r2SCAN+U fit to orders run on VO2(M1) (No. 14) finished: spin-wave bandwidth (total-energy mapping method) = 106 meV, paramagnetic Curie temperature θ_p by total-energy mapping of magnetic orders = 109 K, spin stiffness D (fit to magnetic orderings) = 102 meV Å² [measured: Curie-Weiss temperature = -720 K]
r2SCAN+rVV10 fit to orders run on rutile-type CoF2 finished: spin-wave bandwidth (total-energy mapping method) = 10 meV, paramagnetic Curie temperature θ_p by total-energy mapping of magnetic orders = -75 K, spin-wave velocity (total-energy mapping) = 3.2 km s⁻¹ [measured: Curie-Weiss temperature = -52.7 K (rutile, magnetic susceptibility)]